Simulation summary

We ran r2SCAN meta-GGA on Cr2Co in Fd-3m, No. 227 (biaxial ε∥ = -1.5%, (111) plane) and found that its a is 6.422 Å, its density is 8.176 g cm⁻³, its avg. NN distance rNN is 2.385 Å, its minimum first-shell distance around Cr is 2.249 Å, its longest Cr bond length in the first coordination shell is 2.292 Å and its out-of-plane strain ε⊥ for the (111) orientation is 1.325 %.

We ran HSE06 hybrid DFT on FrOsF6 in R-3m, No. 166 (+2% biaxial strain in (10-10), no Poisson relaxation) and found that its calculated band gap Eg is 3.7 eV.

When SrC2N2Se2 in C2/c, No. 15 is calculated with LMBJ, the calculated band gap Eg is 4.3 eV.

We ran rSCAN on TiZn2Si in P4/mmm, No. 123 (biaxial ε∥ = +2%, (001) plane) and found that its electronic density of states near the Fermi level (within about 0.2 eV) is 0.286 states/eV per atom, its mean magnitude of the group velocity on the Fermi surface is 6.536 10⁵ m/s, its strain energy is 8.628 meV per atom and its ⟨σ∥⟩ (tension positive) is 5.121 GPa.